DFT results

We ran SevenNet-l3i5 (machine-learned potential) on ZnCd2Mn3Te6 (zinc cadmium manganese telluride) (P312, trigonal) (remark: not the ground state) and found that its cell volume per atom is 26.0 Å³/atom.

We ran DFT (PBE) on Ge1 N4 O2 Si3 (P1, triclinic) and found that its cell volume per atom is 12.7 Å³/atom.